DFT results

Q: What does HSE06 give for Tl2HfF6 (P-3m1)?
A: The theoretical bandgap energy is 5.98 eV.

Q: What does r2SCAN give for Pb$_2$Ag$_4$NaO$_6$ (P31m, #157)?
A: The magnetic moment is 0.00 μ_B/atom.

Q: What does HSE06 give for Li$_3$BeO$_5$P (Pna2$_1$, #33)?
A: The theoretical bandgap energy is 7.48 eV.

Task: estimate the r2SCAN result for CoW$_2$B$_2$ (P4/mbm, #127).
Answer: theoretical density 14.52 g/cm^3, energy above the lowest-energy combination of other phases 102 meV/atom, cohesive energy (E$_{coh}$) 6.93 eV/atom and density of states at the Fermi level 0.52 per eV per atom

Q: What does r2SCAN give for the (20-25) surface of geikielite (MgTiO3) (R-3)?
A: The E$_{surf}$ is 1.33 J/m².

Task: estimate the PBE result for Hf$_3$CeN$_5$ (Cmcm, #63).
Answer: cell volume per atom 12.8 A^3/atom

Task: estimate the r2SCAN+U result for Fe3Ti4O13 (Cm).
Answer: cell volume per atom 11.4 A^3/atom

Q: What does PBE give for Ga$_5$Ni$_7$Tb$_6$ (Cm, #8)?
A: The G-modulus is 25 GPa and the elastic modulus (E) is 69 GPa.

Q: What does r2SCAN give for NpIr2Ge2 (P4/nmm)?
A: The cell volume per atom is 18.1 A^3/atom.

Task: estimate the r2SCAN+D4 result for (N2S3)(AsF6)2 (P1).
Answer: theoretical min. direct gap 2.85 eV

Q: What does r2SCAN+rVV10 give for Cs2SrBr2Cl2 (I4/mmm)?
A: The theoretical density is 3.45 g/cm^3 and the cohesive energy (E$_{coh}$) is 3.71 eV/atom.

Q: What does r2SCAN+U give for MnPdF6 (R-3)?
A: The formation energy is -2.14 eV/atom.